Simulation summary

MgCdC2O6 (space group R-3), on the lattice of MgFeC2O6 | B3PW91 | calculated minimum direct energy gap: 7.224 eV
Ga3AlP4 (space group P3m1) | DD-RSH-CAM | calculated minimum direct energy gap: 2.365 eV
t-VLaO4 | vdW-DF-cx | calculated minimum direct energy gap: 3.014 eV
In3GaAl2As6 (space group C222) | GW (G0W0@HSE06) | calculated minimum direct energy gap: 1.369 eV
RuHfBr6 (space group P-31m), with the lattice vectors of HfRuI6 | rev-vdW-DF2 | calculated minimum direct energy gap: 1.438 eV
SnCdSeTe (space group P63mc), on the lattice of SnZnSeTe | DFT (LDA) (remark: doubtful: the gap is so narrow that the bands may be crossed or inverted) | calculated minimum direct energy gap: 0.595 eV
In2O3 (space group Cmcm) | evGW0@r2SCAN | calculated minimum direct energy gap: 1.715 eV [lab value: In2O3 (bixbyite, Ia-3): band gap 2.93 eV]
AgSb2BiSe6, 2D slab | HSE06@PBE | calculated minimum direct energy gap: 1.189 eV
K2MgCl2I2 (space group I4/mmm), at 1.5 GPa | MN12-SX | calculated minimum direct energy gap: 5.022 eV | median ħω of optical transitions: 9.314 eV
Sn2BiNaO6 (space group P4/mmm) | DFT (PBEsol) | calculated minimum direct energy gap: 2.773 eV
CdPb3SeTe3 (space group Cm), under biaxial strain of +3% in the (001) plane, other dimensions fixed | DFT (r2SCAN) | calculated minimum direct energy gap: 1.152 eV
F (space group Fmmm), at p = 6 GPa | HSE06+D3 | calculated minimum direct energy gap: 5.268 eV